Simulation summary

HSE06 on r2SCAN geometries run on low-density amorphous InGaZnO4 (5.24 g/cm³), O atom (neighbours Ga at 1.81 Å (which has 3 O), Ga at 1.83 Å (4 O), Zn at 2.24 Å (5 O); 3.34 Å from the defect) at an O vacancy holding one H (charge 0; as H on metal; the missing O was bonded to 1 In and 2 Zn; nearest metals Zn at 1.9 Å, In at 2.4 Å, Zn at 2.9 Å, Ga at 3.1 Å and Ga at 3.4 Å) (remark: a learned potential made the glass; the structure isn't a minimum in HSE06; this form is never the stable one in HSE06) finished: atomic s spin population ρs in the PAW sphere = 0.004 electrons, p component of the local spin magnetization in the PAW sphere = 0.086 electrons